Calculated properties

single Zr atom on freestanding 1T-SnS₂ monolayer with one S vacancy in the top S layer
functional: RPBE on r²SCAN+rVV10 geometries
remark: not checked against measurements; may not be converged; the highest hop lies on one face, not in the crossing; a lower state that displaces an atom of the sheet isn't counted
barrier to pass through the sheet from its deepest site: 3.04 eV

an isolated pair of neutral Nb and Rh atoms, lowest electronic state found, positive if the Rh end is positive
functional: scalar-relativistic r²SCAN
dipole moment (0.7 Å apart): -2.07 D
dipole moment (0.8 Å apart): -3.13 D
dipole moment (0.9 Å apart): -3.32 D
dipole moment (1 Å apart): -3.36 D
dipole moment (1.1 Å apart): -3.08 D
dipole moment (1.2 Å apart): -1.09 D

aqueous [Ir(NH2OH)(H2O)5]³⁺, octahedral, singlet, ligand bound by 1 amine N, protonated at O on N; ligand, in any protonation state: hydroxylamine
functional: B3LYP-D4/C-PCM with no outer waters
O-H bond length of the most positive H: 0.976 Å
zero-point energy: 460.3 kJ/mol
coordination number of Ir: 6

amorphous indium gallium zinc oxide with an atomic ratio of In:Ga:Zn = 2:1:1, O atom (neighbours Ga at 1.86 Å (which has 4 O), Ga at 1.93 Å (5 O), In at 2.20 Å (4 O); 3.37 Å from the defect) at an O vacancy (charge +1; the missing O was bonded to 2 In and 1 Ga; nearest metals In at 2.0 Å, In at 2.1 Å, Ga at 2.8 Å, Zn at 3.7 Å and Ga at 3.8 Å)
functional: HSE06 on r²SCAN geometries
remark: a learned potential made the glass; this form is never the stable one in HSE06
net s spin on the atom (in its PAW sphere): 0.005 electrons
net p spin on the atom (in its PAW sphere): 0.049 electrons

Si, boron–sulfur defect pair (B_Si–S_Si), +1 charge state, C_3v configuration
functional: r2SCAN
mean distance from B to 3 Si neighbours (for the defect's B, 64-site cell, one k-point): 2.046 Å
mean distance from S to 3 Si neighbours (for the defect's S, 64-site cell, one k-point): 2.335 Å
net spin moment: 0 μB

CsCl-type LiPb
functional: LAK
remark: not checked against measurements; the lattice has imaginary phonons at 295 K in one or more functionals
Fermi surface area summed over both spins: 36.5 Å⁻²
mean Fermi velocity: 15.9 ×10⁵ m/s
density of states at the Fermi level: 0.319 states/(eV atom)

one Mg adatom on free-standing monolayer h-BN carrying a single Stone-Wales defect, adsorbed from above, 72-atom sheet supercell
functional: r²SCAN+rVV10
remark: the atom heals the defect
highest filled level relative to the vacuum (on the atom's side): -4.76 eV
lowest empty level relative to the vacuum (on the atom's side): -1.92 eV

O₂ on Si-terminated C54-TiSi₂(111)
functional: r²SCAN+rVV10//rev-vdW-DF2
remark: the same calculation in rev-vdW-DF2 missed its lab check; some starts fell apart, so it may be short-lived
adsorption energy (negative if bound): -2.33 eV
formation energy (against H2O(g) and H2(g)): 2.63 eV